Sr4PdBi2Sb2 in C2/m was studied in r2SCAN+rVV10, where its Fermi-level density of states equals 0.053 per eV per atom.
K2Ni3Se4 in Fddd was studied in r2SCAN shifted to the HSE06 gap, where its RI at 589 nm (along a) equals 3.05, its n (E ∥ b, λ = 589 nm) equals 3.05 and its index of refraction along c at a wavelength of 589 nm equals 3.28.